{"compound": "(001)Si/SiO2 structure", "system": "O atom (bonded to 2 Si at 1.62 to 1.65 Å with an angle of 137°; 2.2 Å from the defect's centre; 1.9 Å into the amorphous SiO2 from the interface) at a Si dangling bond (backed by three O) with added Cl (charge 0; 2.9 Å into the amorphous SiO2 from the interface) in a stack", "method": "r2SCAN ΔSCF on HSE06 geometries", "remark": "atoms' shifts narrowly missed their lab check; one small model of the interface", "O 1s chemical shift relative to the same atom in the absence of the defect [eV]": 0.32}
{"compound": "the reaction MoO2(NH2)Cl* → MoO2Cl* + NH2* on Mo/N-terminated β-Mo2N(001)", "method": "rev-vdW-DF2", "Mo–N distance in the transition state, breaking bond [Å]": 2.98, "abs(ν_imag) at the TS, rigid slab [cm-1]": 203, "Q_ads^TS (Bader, net) [e]": -1.57, "ZPE correction to the forward barrier [eV]": -0.04}
{"compound": "heavily Bi-doped 4H-SiC (P6_3mc) with 2.08% substitution on the Si sublattice (1.0×10²¹ cm⁻³)", "system": "periodic array of neutral dopants, site beside 4 C (quasi-cubic), at the undoped r2SCAN lattice, a competing form, moved to the site beside 4 C (hexagonal), site symmetry 3m", "method": "r2SCAN", "remark": "not checked against measurements", "energy with respect to the energetically favoured geometry of site symmetry 3m [eV]": 0.14, "average Bi nearest-neighbor distance [Å]": 2.154, "min. NN distance of Bi [Å]": 2.153, "longest first-neighbour distance around the bismuth atom [Å]": 2.158, "Bi displacement from the substitutional site [Å]": 0.01}
{"compound": "hydrolytic cleavage of the gallium–antimony bond of the GaSb model compound GaCl2(H2O)-SbH2 by H2O in an aqueous medium", "system": "hydrolyzed in pure water, 3 more waters included explicitly", "method": "ωB97M-V/C-PCM//B3LYP-D4", "remark": "this method missed its lab check; the change with temperature is unreliable; the metal has fewer neighbors than in many solids, so may react far more easily than its film; the metal may hold too few waters; ωB97M-V's barriers on metals are below measured ones", "log10(k_Eyring/s⁻¹) per bond at 80 °C in pure water": -3.5, "log10(k_Eyring/s⁻¹) per bond at 160 °C in pure water": -2.1}
{"compound": "dimerized Si(100)-(2×1) surface saturated with one H atom per dimer atom", "system": "reaction PH3 → PH2* + H* (opening one of the surface's Si-Si bonds), supercell area 1.18 nm², p_gas = 10 Pa", "method": "transition-state theory on rev-vdW-DF2//r2SCAN+rVV10", "remark": "this method missed its lab check on sticking probabilities", "Arrhenius activation energy for reaction from the adsorbed state (250 °C) [eV]": 1.42, "log10 of the first-order rate constant for reaction of the adsorbed species, in s⁻¹, at 250 °C": -2.3, "log10 of the reverse rate constant in s⁻¹ at 250 °C": -2.5, "log10 of the forward rate per site in s⁻¹ at 250 °C, ignoring the reverse reaction": -11.1}
{"compound": "gaseous CoCl2(PH3)", "system": "name: dichloro(phosphine)cobalt", "method": "PBE0-D3(BJ)//ωB97X-D3(BJ)", "remark": "not checked against measurements; a ground state's spin is unsure", "adiabatic ionisation potential (AIP) [eV]": 9.00}
{"compound": "gaseous Al(CH2tBu)Cl2⁻", "system": "doublet, anion of: dichloro(neopentyl)aluminium", "method": "ωB97X-D3(BJ)", "ZPE correction [eV]": 4.135}
{"compound": "non-crystalline InGaZnO4 formed by cooling at 3 kelvin per picosecond", "system": "In atom (bonded to 6 O at 2.05 to 2.43 Å) (the lower in coupling of 2 such), quenched sample no. 4, free of defects", "method": "LAK on r2SCAN geometries", "remark": "such values missed their lab check, which had only other elements; a learned potential made the glass; the sign means little, as η is near 1", "¹¹⁵In NMR quadrupolar coupling parameter C_Q [MHz]": -324}